Computed values

compound, symmetry, case, method, remark, E_vac − E_F [eV]
Cu3 Ni1, P-6m2, "(11-20)-oriented surface, t_film = 6.2 Å", r2SCAN, doubtful, 4.47
Ga1 In2 Te3, I4/mmm, "(110)-oriented surface, t_film = 9.1 Å", PBEsol, doubtful, 4.57
Co4Ga3Ge, P4/mmm, "(110) surface, 4.0 Å film", r2SCAN, doubtful, 4.50
Sb4 Se3 Te3, Immm, "(010)-oriented surface, t_film = 6.0 Å", r2SCAN, -, 4.20
LuB2C, Pbam, "(100) surface, 13.3 Å film", LDA, -, 3.64
SnO2, -, "In substituting for Sn in a sheet, 1 in 12", PBEsol, -, 8.27
As1 Pd3 Se1, C2/m, "(001)-oriented surface, t_film = 6.4 Å", HSE06, -, 4.96
Al1 Y6 Zn5, Cmmm, "(010)-oriented surface, t_film = 15.0 Å", optPBE-vdW, -, 3.71